Q: What does rev-vdW-DF2 give for Ti in place of one Si atom 5.4 Å below the Si-terminated C49-TiSi2(021) surface (axes a < c < b) (remark: this method missed its lab check on pure metals; the real surface would probably be partly covered by its own adatoms)?
A: The energy to replace one silicon atom with titanium using the elemental solids as reservoirs is 0.60 eV.